First-principles data

| formula | space group | method | result |
|---|---|---|---|
| elpasolite Cs2KCeF6 | - | HSE06 | magnitude of the largest Ce magnetic moment within atomic spheres 0.93 μ_B |
| Li2Pb3Br8 | C2/m, monoclinic | r2SCAN shifted to the HSE06 gap with spin–orbit coupling | direct-transition absorption onset at α = 1 × 10⁴ cm⁻¹ 3.35 eV; calculated energy difference ΔE (absorption onset minus band gap) 0.15 eV; direct-transition absorption onset at α = 10 × 10⁴ cm⁻¹ 3.73 eV; absorption coefficient at 589 nm from direct transitions 0.00 per μm; ideal solar conversion efficiency of a 0.5 micron thick PV cell without phonon-assisted absorption 2.0 % |
| Ag2CdSiSe4 | I-42m, tetragonal | r2SCAN+rVV10 shifted to the HSE06 gap | static refractive index n(0) 2.61; ε∞ 6.80; real part of the complex refractive index at 589 nm 2.85; Δn (long-wavelength limit) 0.044; Δn at 589 nm 0.208; direct-transition absorption onset at α = 1 × 10⁴ cm⁻¹ 1.51 eV |
| La2YZn2Ga2 | R-3m, rhombohedral | r²SCAN | CIELAB lightness L* 84; CIE a* -1; b* coordinate in CIELAB colour space 6; metric chroma C*ab 6 |